Computed values

## trigonal Hf4ZrS9Te in P3m1, biaxially strained by +0.5% in the (0001) plane
HSE06+D3(BJ) results
N(E) within ~0.4 eV of E_F: 0.148 states/eV per atom

## orthorhombic intermetallic Ta4CoCu3Al4 in Amm2
optB88-vdW results
N(E) within ~0.4 eV of E_F: 0.733 states/eV per atom

## monoclinic Cu2As2O7 (copper pyroarsenate) in C2/m, under uniaxial strain of +1.6% in the [001] direction, other dimensions fixed
DFT (LDA) results
remark: doubtful: the run may have ended in a false, metastable or unconverged electronic or spin state
N(E) within ~0.4 eV of E_F: 0.399 states/eV per atom
highest spin moment of any atom: 0.002 μ_B

## TaS2 in P-6m2
DFT (LDA) results
N(E) within ~0.4 eV of E_F: 0.658 states/eV per atom

## hexagonal intermetallic NiCu15 in P-6m2
DFT-HSE06 results
N(E) within ~0.4 eV of E_F: 0.284 states/eV per atom

## Hf2ZrNbS8 in P3m1, -0.8% uniaxial strain along [1-100]
HSE06+D3(BJ) results
remark: doubtful: the run may have ended in a false, metastable or unconverged electronic or spin state
N(E) within ~0.4 eV of E_F: 0.155 states/eV per atom

## orthorhombic Ti2TaAlIr4Pt8 in Fmm2
DFT-r2SCAN results
N(E) within ~0.4 eV of E_F: 0.459 states/eV per atom

## trigonal PtTe2O6F2 in P-3
TM results
N(E) within ~0.4 eV of E_F: 0.417 states/eV per atom

## Rh2Al3In3 in Pmc21, at 6 GPa
DFT (LDA) results
N(E) within ~0.4 eV of E_F: 0.352 states/eV per atom

## VSi2C3 in Cmc21, Cmc21 order with 56% unlike pairs
optB86b-vdW results
N(E) within ~0.4 eV of E_F: 0.420 states/eV per atom
spin polarisation in the vicinity of the Fermi level: 71.04 %
highest spin moment of any atom: 0.913 μ_B

## MgZrCoRh in P-42m
DFT-HSE06 results
N(E) within ~0.4 eV of E_F: 0.266 states/eV per atom

## trigonal TaMo4S6Se4 in P3m1
DFT-HSE06 results
N(E) within ~0.4 eV of E_F: 0.333 states/eV per atom